Simulation summary

## Ge7 Sn1 (P3m1)
GFN1-xTB (tight binding) results
cell volume per atom: 25 Å^3/atom

## HfZr5N6 (C2/m)
PET-OMAD-S (machine-learned potential) results
cell volume per atom: 12 Å^3/atom